First-principles data

Within r2SCAN, NbCrNi₆ (Pmm2, No. 25) is found to have a closest Ni–Ni contact distance of 2.43 Å, a shortest Cr–Ni distance of 2.50 Å and a shortest Nb–Ni distance of 2.52 Å.
Sr6InGe2 (Immm) was studied in r2SCAN, where its closest Ge–Ge contact distance equals 2.62 Å, its shortest Sr–Ge distance equals 3.18 Å and its shortest Sr–In distance equals 3.53 Å.
CaPtGaSn (C2/m, No. 12) was studied in r2SCAN, where its shortest Pt–Ga distance equals 2.60 Å, its shortest Pt–Sn distance equals 2.77 Å and its shortest Ca–Pt distance equals 3.00 Å.
Within r2SCAN, La₂Rh₅Cu₅ (Pmmm, No. 47) is found to have a closest Cu–Cu contact distance of 2.50 Å, a shortest Rh–Cu distance of 2.52 Å and a shortest La–Cu distance of 2.99 Å.
Within r2SCAN, YPd₅Si (P4/mmm, No. 123) is found to have a shortest Pd–Si distance of 2.45 Å and a shortest Y–Pd distance of 2.84 Å.
Within r2SCAN, Ca₂AgAu₂ (Immm, No. 71) is found to have a closest Au–Au contact distance of 2.80 Å, a shortest Ag–Au distance of 2.85 Å and a shortest Ca–Au distance of 3.07 Å.
Within r²SCAN+U, KTl2CeBr6 (P21/c) is found to have a shortest Ce–Br distance of 2.92 Å, a shortest K–Br distance of 3.23 Å and a shortest Tl–Br distance of 3.26 Å.
YbMnGe (P6̄2m, No. 189) was studied in r2SCAN, where its shortest Mn–Ge distance equals 2.69 Å and its shortest Yb–Ge distance equals 2.95 Å.
Within r²SCAN+U, RbPuCl6 (P-31c) is found to have a shortest Pu–Cl distance of 2.52 Å and a shortest Rb–Cl distance of 3.37 Å.
Within r2SCAN, K₂NaPuF₆ (P2₁/c, No. 14) is found to have a shortest Pu–F distance of 2.27 Å, a shortest Na–F distance of 2.31 Å and a shortest K–F distance of 2.64 Å.
Within r2SCAN, La₆PdCu (I4/mmm, No. 139) is found to have a shortest La–Cu distance of 3.18 Å, a shortest La–Pd distance of 3.18 Å and a closest La–La contact distance of 3.51 Å.
Within r²SCAN+U, MnGeF₆ (Fm3̄m, No. 225) is found to have a shortest Ge–F distance of 1.80 Å and a shortest Mn–F distance of 2.10 Å.